* Cu3Sn, slab cut parallel to the (0001) plane, ~8 Å thick, outermost Sn replaced by In: r²SCAN computed energy band gap 0.00 eV
* Mg7Pt2Au2 (space group Imm2), Li-for-Mg substitution (next to 1 Au, 8 Mg and 3 Pt), 4.76% Li doping: GGA-PBEsol N(E) within ~0.4 eV of E_F 0.328 states/eV per atom
* ruthenium(III) iodide (space group P6_3/mcm), neutral I interstitial, supercell of 24 atoms: r²SCAN+rVV10 (remark: doubtful: the cells may differ in a second way, such as a distortion that only some of them made, so their differences needn't come from the stated change) N(E) within ~0.4 eV of E_F 0.452 states/eV per atom
* YCo2Ge2 (space group P4/nmm): MACE-MPA-0 (machine-learned potential) Hill-averaged shear modulus G_H 46.34 GPa, E_VRH 124.0 GPa, elastic stiffness coefficient c11 191.9 GPa, elastic stiffness coefficient c12 79.48 GPa, elastic stiffness coefficient c13 109.5 GPa, elastic stiffness coefficient c33 166.4 GPa
* Ga-III (space group I4/mmm), (100) surface, 11.2 Å film: LDA E_vac − E_F 4.40 eV; vs lab value: Ga (orthorhombic, Cmce): work function = 4.2 eV
* Hf3Si3N8 (space group C2), neutral vacancy on the Si sublattice (site 2 of 2), supercell of 28 atoms: GGA-PBEsol (remark: doubtful: the cell isn't fully relaxed) total magnetization of the cell 0.204 μB, max. atomic spin moment m_s 0.027 μB
* YPt3Ni2 (space group P6/mmm), Fe-for-Ni substitution, substitution level 1/12: r²SCAN N(E) within ~0.4 eV of E_F 0.790 states/eV per atom, spin polarization around the Fermi energy -1.34 %, total magnetization of the cell 2.767 μB, max. atomic spin moment m_s 3.332 μB
* Cr3Si-type Nb3Pt, Pd-for-Nb substitution, substitution level 1/24: r²SCAN substitutional energy -0.13 eV
* copper indium sulfide(110) (space group Pnma), film thickness 9.2 Å: N12 conduction band minimum below the vacuum level 4.56 eV; vs lab value: CuInS2 (chalcopyrite, I-42d): electron affinity = 4.04 eV
* TaW2Mo4(010) (space group Cm), film thickness 7.9 Å: r²SCAN surface energy 3.77 J/m2
* SrMg2Ag2Sn2(10-10) (space group R-3m), film thickness 6.8 Å: r²SCAN E_vac − E_F 3.86 eV
* ZnMoF6 (space group R-3), (11-20) surface, 5.2 Å film: HSE12s max. atomic spin moment m_s 1.204 μB
* ScAuAg, slab cut parallel to the (100) plane, ~9 Å thick, outermost Ag replaced by Cu: HISS+SOC N(E) within ~0.2 eV of E_F 0.358 states/eV per atom
* ScPt6Zn (space group P4/mmm), Cd-for-Zn substitution, substitution level 1/4: r²SCAN N(E) within ~0.4 eV of E_F 0.681 states/eV per atom
* rubidium hexafluorohafnate(11-20) (space group P-3m1), film thickness 9.1 Å: GGA-PBEsol E_vac − E_VBM 8.23 eV
* CoPt2Cu2 (space group R3m): r²SCAN V/N 13.3 Å^3/atom